Simulation summary

We ran r²SCAN on BaSiP2O8 (C2/m) (uniaxial strain ε = -1% along [010]) and found that its longest Ba–neighbour distance in the first coordination sphere is 2.959 Å and its ⟨ε⊥⟩ is 0.402 %. We ran r²SCAN on BaO3 (Aea2) (at 5 gigapascals) and found that its longest Ba–neighbour distance in the first coordination sphere is 2.822 Å and its volume change is -7.833 %. When BaSrCaFeO5 (Imm2) (at 8 gigapascals) is calculated with GGA-PBEsol, the longest Ba–neighbour distance in the first coordination sphere is 2.836 Å and the volume change is -6.323 %. When BaSr3Mg2As4 (Cm) (uniaxial strain ε = +0.75% along [001]) is calculated with r²SCAN, the longest Ba–neighbour distance in the first coordination sphere is 3.458 Å and the ⟨ε⊥⟩ is -0.229 %. We ran r²SCAN on Ba3MoO6 (C2/m) (biaxial ε∥ = +2%, (010) plane) and found that its longest Ba–neighbour distance in the first coordination sphere is 2.825 Å and its out-of-plane strain normal to (010) is -1.890 %. When BaSi6N8O (Imm2) (at 6 gigapascals) is calculated with r²SCAN, the longest Ba–neighbour distance in the first coordination sphere is 2.790 Å and the volume change is -3.149 %. We ran HSE on Ba2Cu3AgO4 (C2/m) (at 1.5 gigapascals) and found that its longest Ba–neighbour distance in the first coordination sphere is 2.977 Å and its volume change is -2.344 %. We ran r²SCAN on Tl2BaSn2Te4 (C2/m) (uniaxial strain ε = +3% along [010]) and found that its longest Ba–neighbour distance in the first coordination sphere is 3.507 Å and its ⟨ε⊥⟩ is -0.840 %. We ran r²SCAN on BaVN3 (Cmcm) (at 4 gigapascals) and found that its longest Ba–neighbour distance in the first coordination sphere is 3.044 Å and its volume change is -3.792 %. When Ba3Sr3As2PBr3 (Cm) (+2.4% biaxial strain in the (010) plane) is calculated with r²SCAN, the longest Ba–neighbour distance in the first coordination sphere is 3.620 Å and the out-of-plane strain normal to (010) is -1.425 %. We ran HSE on Ba2LaRuO6 (P-1) (+0.5% biaxial strain in the (100) plane) (remark: not the ground state) and found that its longest Ba–neighbour distance in the first coordination sphere is 3.311 Å and its out-of-plane strain normal to (100) is -0.529 %. When BaSrAg4Ge2Si2 (Amm2) (biaxial ε∥ = +3%, (001) plane) is calculated with r²SCAN, the longest Ba–neighbour distance in the first coordination sphere is 3.523 Å and the out-of-plane strain normal to (001) is -2.474 %.